Sr3TaN3 (Cmcm) was studied in PBEsol, where its modulus of rigidity (Hill average) equals 38.45 GPa, its modulus of elasticity (Hill average) equals 98.41 GPa, its ν<sub>VRH</sub> equals 0.280, its polycrystalline longitudinal elastic wave velocity v<sub>l</sub> equals 4.622 km s⁻¹ and its aggregate shear-wave velocity V<sub>S</sub> equals 2.557 km s⁻¹.
Within PBEsol, WMoRuNi (No. 47) is found to have a DOS near E<sub>F</sub> (about ±0.2 eV) of 0.588 states/eV per atom, a mean Fermi velocity ⟨v<sub>F</sub>⟩ of 4.978 10⁵ m/s, a modulus of rigidity (Hill average) of 133.0 GPa, a modulus of elasticity (Hill average) of 347.2 GPa, an isotropically averaged Drude plasma energy of 6.065 eV and an orientation-averaged ρλ product of 8.020 10⁻¹⁶ Ω m².
Ti<sub>2</sub>Si<sub>3</sub>C<sub>5</sub> (No. 156) was studied in PET-MAD-S 1.6 (machine-learned potential), where its elastic stiffness c44 equals 81.59 GPa, its ν<sub>VRH</sub> equals 0.248, its polycrystalline longitudinal elastic wave velocity v<sub>l</sub> equals 9.826 km s⁻¹, its aggregate shear-wave velocity V<sub>S</sub> equals 5.691 km s⁻¹ and its θ<sub>D</sub> from elastic constants equals 835.9 K.
Within HSE06, ZnHf2In3 (P2/m) is found to have a calculated VBM–CBM gap of 0.00 eV.